Computed values

With MACE-MPA-0 (machine-learned potential), we obtain for Ca<sub>2</sub>YAg(110) surface in P4mm, tetragonal (7.7 Å thick film) a surface energy γ of 0.54 J/m^2.
With HSE06+D3, we obtain for a freestanding sheet of CdI<sub>2</sub> in P-3m1, trigonal (4-layer slab) a mean nearest-neighbour distance of 3.001 Å, a vertical height h between the lowest and highest atoms of 24.42 Å and an avg. interlayer spacing of 7.003 Å.
Calculations on a Cu-on-Zn substitution (site 1 of 2) in Mg<sub>3</sub>CdZn<sub>2</sub>O<sub>6</sub> in Pmm2, orthorhombic (1/8 substitution) with r2SCAN yield an energy of substitution of 2.56 eV.
With HISS, we obtain for CsPSSe<sub>2</sub>(110) surface in Immm, orthorhombic (17.0 Å thick film) an ionization energy of 5.84 eV.
Calculations on a Sn-on-Al substitution in Hf<sub>2</sub>WAl<sub>3</sub> in R-3m, rhombohedral (1/12 substitution) with PBEsol yield a density of states within about 0.4 eV of the Fermi energy of 0.619 states/eV per atom.
Calculations on 2H-TaS<sub>2</sub> with rev-vdW-DF2 yield a density of states within about 0.4 eV of the Fermi energy of 0.652 states/eV per atom.
With B3LYP, we obtain for YGaSe<sub>2</sub> in R-3m, rhombohedral a calculated maximum bandgap in the neighbourhood of the Fermi energy of 1.650 eV and a calculated electronic gap between occupied and empty levels of 1.650 eV.
With mBEEF, we obtain for CaLa<sub>3</sub>In<sub>8</sub> in R3m, rhombohedral (remark: doubtful: it includes the strain energy of another functional's geometry) a ΔE<sub>f</sub> of -0.57 eV/atom.